First-principles data

We ran PET-OMat-S (machine-learned potential) on Ga2In2B4AsP7 [P1] (ordering with P1 symmetry, 25% of pairs unlike) and found that its relative energy taking the P1 atomic ordering with 32% unlike-species pairs as zero is 20.88 meV/atom.